{"compound": "disordered bcc W0.5V0.5 alloy slipped on (110) by half the Burgers vector 1/2[1-11]", "system": "without solute segregation", "method": "r2SCAN meta-GGA", "remark": "rough", "expansion normal to the fault [Å]": 0.17}
{"compound": "RbAg5Se3", "space_group": "P4/nbm, no. 125", "system": "cell and coordinates from the r²SCAN meta-GGA", "method": "HSE06 hybrid DFT", "remark": "its Fermi surface is small, so slight doping could change this greatly", "product ρλ of resistivity and mean free path (constant mean free path, along a) [×10⁻¹⁶ Ω m²]": 2410, "product ρλ of resistivity and mean free path (constant mean free path, along c) [×10⁻¹⁶ Ω m²]": 3780, "product ρλ of resistivity and mean free path (constant mean free path, from the conductivity's mean over directions) [×10⁻¹⁶ Ω m²]": 2740}
{"compound": "gas-phase dissociation BCpCl2 → BCpCl + Cl", "method": "B2GP-PLYP-D3(BJ)//ωB97X-D3(BJ)", "remark": "not checked against measurements", "bond dissociation energy at 0 K [eV]": 5.03}
{"compound": "TiO2:Al,H (rutile, 1 Al_Ti + 1 H_i in 8 f.u.)", "system": "lowest-energy configuration found, (001) film under 0% biaxial strain, space group P1, ideal rutile axes with a ≤ b, single domain, constant strain, 0 K", "method": "DFT-LDA", "remark": "the same calculation in r2SCAN+rVV10 missed its lab check; r2SCAN+rVV10 missed a lab check of how strain shifts anatase's soft mode; undoped rutile TiO2 comes out much too soft", "polarization induced by 1 MV/cm (normal to the film, in the softer sense) [μC/cm²]": 10.25, "energy density stored at 1 MV/cm (normal to the film, in the softer sense) [J/cm³]": 4.97}
{"compound": "amorphous In-Ga-Zn-O (In:Ga:Zn = 5:1:6)", "system": "O atom (bonded to 4 Zn; 3.05 Å from the defect) at an O vacancy holding one H (charge -1; as H on metal; the missing O was bonded to 2 In and 2 Zn; nearest metals Zn at 1.9 Å, In at 2.1 Å, In at 2.1 Å, Zn at 2.5 Å and In at 3.2 Å)", "method": "LAK on r²SCAN geometries", "remark": "such values missed their lab check; a learned potential made the glass; it may ionize in a larger cell; metals trap two of the electrons, and in HSE06 such forms are almost never as stable as charge +1", "quadrupole coupling C_Q of ¹⁷O [MHz]": -1.47}
{"compound": "hexagonal ditantalum nitride", "space_group": "P-31m, no. 162", "system": "cell and coordinates from the r²SCAN meta-GGA", "method": "LAK + Boltzmann transport with a constant mean free path", "remark": "the same calculation in r2SCAN missed its lab check; so anisotropic that a polycrystal's value can lie far from the mean", "ordinary weak-field Hall coefficient at 295 K (negative if electron-like) (field along a) [×10⁻¹⁰ m³/C]": -0.381, "ordinary weak-field Hall coefficient at 295 K (negative if electron-like) (field along c) [×10⁻¹⁰ m³/C]": 1.00, "ordinary weak-field Hall coefficient at 295 K (negative if electron-like) (averaged over directions) [×10⁻¹⁰ m³/C]": 0.080}
{"compound": "gaseous MnO(OH)2", "system": "name: dihydroxooxomanganese", "method": "ωB97M-V//ωB97X-D3(BJ)", "change in the anion's energy on relaxing from the neutral's geometry [eV]": -0.90}
{"compound": "O vacancy with 2 added F atoms near the amorphous Al2O3/bixbyite In2O3(001) interface", "system": "at a depth of 0.0 Å from interface 1 in bixbyite In2O3", "method": "HSE06 hybrid DFT", "remark": "one site in one model; shallow levels aren't counted", "stable charge across the gap of bixbyite In2O3 [e]": 0.00}
{"compound": "N vacancy in a stack of monoclinic ZrO2(010) between TiN(001) electrodes with 5.5 more O per nm²", "system": "topmost electrode plane facing the oxide at interface 1, 5 Ti ligands, N_s = 9.2×10¹³ cm⁻²", "method": "r2SCAN meta-GGA", "remark": "one site in one model; the defect moves or rebonds away from this site", "shortest distance across the vacancy, Ti-Ti [Å]": 3.08}
{"compound": "dissociation of adsorbed TiNBr2 into adsorbed TiNBr and Br on the N/Ti-terminated TiN(100) surface", "method": "RPBE//rev-vdW-DF2", "remark": "this method puts whole depositions too far uphill", "reaction energy (each species adsorbed separately) [eV]": 0.94}
{"compound": "3-layer-thick H-MoTe2 film stacked AbA-CaC-AbA", "system": "stacking written from the bottom layer up, anion sites capitalized", "method": "r²SCAN+rVV10", "remark": "not checked against measurements", "valence band maximum relative to the vacuum above (at Γ) [eV]": -5.052, "share of the valence band maximum on layer 1 from the bottom [%]": 22, "share of the valence band maximum on layer 2 from the bottom [%]": 57, "share of the valence band maximum on layer 3 from the bottom [%]": 22, "conduction band minimum relative to the vacuum above (at 0.60 of the way from Γ to K) [eV]": -3.963, "share of the conduction band minimum on layer 1 from the bottom [%]": 22}
{"compound": "a rearranged form of amorphous Al2O3 with OH, after replacing 5.4 OH per nm² by F", "system": "1.11 nm² cell", "method": "r²SCAN+rVV10", "remark": "a rebuilt layer, which a real surface needn't reach; one patch of a glass that a learned potential made", "highest occupied level of the slab's upper half (relative to vacuum) [eV]": -7.43, "lowest unoccupied level of the slab's upper half (relative to vacuum) [eV]": -2.28}
{"compound": "hydrogenated amorphous Si network (H12Si108) in which 10% of the atoms are H", "system": "reaction Si-H + HF → Si-F + H2 of one molecule with one Si-H bond, at one representative 1.5 Å bond, attacked Si with bond lengths Si–H 1.50 Å and Si–Si 2.35, 2.36 and 2.36 Å, leaving H bonded to 1 Si", "method": "PBE0-D3(BJ) on r²SCAN+rVV10 geometries", "remark": "barely checked against measurements; a learned potential made the glass; probably about 0.2 eV too low, to judge by coupled cluster on molecules", "activation barrier (from the molecule's lowest state beside the bond) [eV]": 1.66}
{"compound": "aqueous-phase deprotonation step [NiF2(H2O)4] → [NiF2(OH)(H2O)3]⁻ + H⁺", "method": "PBE0-D3(BJ)/SMD//B3LYP-D4 with no outer waters and a literature proton hydration energy", "remark": "the same calculation in ωB97M-V/SMD missed its lab check; the method's mean absolute error on like measurements is 4.1 log units", "pKa at 25 °C": 16.2}
{"compound": "Ni5Al3", "space_group": "Cmmm, no. 65", "system": "in the setting with a < b", "method": "r2SCAN meta-GGA", "remark": "not checked against measurements", "share of the projected density of states at the Fermi level (Al s orbitals) [%]": 2, "share of the projected density of states at the Fermi level (Al p orbitals) [%]": 21, "share of the projected density of states at the Fermi level (Ni s orbitals) [%]": 4, "share of the projected density of states at the Fermi level (Ni p orbitals) [%]": 2, "share of the projected density of states at the Fermi level (Ni d orbitals) [%]": 71}
{"compound": "gas-phase reaction Si(CH3)2(N(CH3)2)2 + Si(NH2)4 → Si(CH3)2(N(CH3)2)(NHSi(NH2)3) + HN(CH3)2", "system": "second reactant: a molecular model of an amino group; surface modeled: silicon nitride", "method": "PBE0-D3(BJ)//ωB97X-D3(BJ)", "remark": "not checked against measurements", "activation enthalpy at 298 K (from separated reactants, singlet path) [kJ/mol]": 125.7}
{"compound": "amorphous indium gallium oxide with an atomic In:Ga ratio of 1:1", "system": "O atom (bonded to 2 In and 1 Ga at 1.80 to 2.16 Å), pristine structure from quench run 4", "method": "r2SCAN meta-GGA", "remark": "such values missed their lab check; a learned potential made the glass", "quadrupole coupling C_Q of ¹⁷O [MHz]": 4.50, "field-gradient asymmetry η": 0.82}
{"compound": "C2/m β-Ga2O3 as a free-standing (010) film of 10 cation layers", "system": "H2O adsorbed on both surfaces at 7 per 69 Å² each, indexed to lattice parameters 12.2, 3.0 and 5.8 Å", "method": "r²SCAN+rVV10", "remark": "not checked against measurements", "mean Bader charge of H2O bound to no cations (at the surface) [e]": 0.00, "mean bond length of H2O bound to 1 cation (at the surface) [Å]": 2.08, "mean Bader charge of H2O bound to 1 cation (at the surface) [e]": 0.03}
{"compound": "α-quartz GeO2", "space_group": "P3121", "system": "vacancy of Ge, charge 0, atom: O with 2 Ge at 1.72 to 1.73 Å, 2.5 Å from the defect", "method": "r²SCAN ΔSCF", "remark": "such values missed their lab check", "core-level O 1s binding-energy shift (relative to the perfect crystal) [eV]": -0.32, "initial-state part of the O 1s shift (relative to the perfect crystal) [eV]": -0.38, "final-state (screening) part of the O 1s shift (relative to the perfect crystal) [eV]": 0.06}
{"compound": "underdense amorphous InGaZnO4 of density 5.24 g/cm³", "system": "O atom (bonded to 2 Ga and 1 Zn at 1.87 to 1.96 Å), pristine structure from quench run 8", "method": "LAK on r²SCAN geometries", "remark": "such values missed their lab check; a learned potential made the glass", "quadrupole coupling C_Q of ¹⁷O [MHz]": 4.27}
{"compound": "CaPdIn2", "space_group": "Cmcm, no. 63", "system": "at the r2SCAN equilibrium geometry, lattice constants ordered a < c < b", "method": "HSE06 hybrid DFT", "product ρλ of resistivity and mean free path (constant mean free path, along a) [×10⁻¹⁶ Ω m²]": 15.8, "product ρλ of resistivity and mean free path (constant mean free path, along b) [×10⁻¹⁶ Ω m²]": 20.5, "product ρλ of resistivity and mean free path (constant mean free path, along c) [×10⁻¹⁶ Ω m²]": 13.1, "product ρλ of resistivity and mean free path (constant mean free path, from the conductivity's mean over directions) [×10⁻¹⁶ Ω m²]": 15.9}
{"compound": "pyridine adsorbed on amorphous SiO2 with 4.1 OH per nm²", "system": "adsorbed without dissociation, 0.69/nm²", "method": "RPBE-D3//r²SCAN+rVV10", "remark": "the same calculation in r2SCAN+rVV10 missed its lab check; one small patch, and a learned potential made the glass; the surface is metastable, as it has a lower form", "adsorption energy (negative if bound) [eV]": -1.18}
{"compound": "Mo(NH3)Cl* decomposition to Mo(NH3)* + Cl* over Mo/N-terminated β-Mo2N(001)", "method": "r²SCAN+rVV10//rev-vdW-DF2", "remark": "this method puts whole depositions too far uphill", "reaction energy (each species adsorbed separately) [eV]": 0.32}
{"compound": "unimolecular decomposition of SeOBr2(g) to SeBr2(g) and O(g)", "method": "ωB97M-V//ωB97X-D3(BJ)", "remark": "not checked against measurements", "bond dissociation energy at 0 K [eV]": 3.38}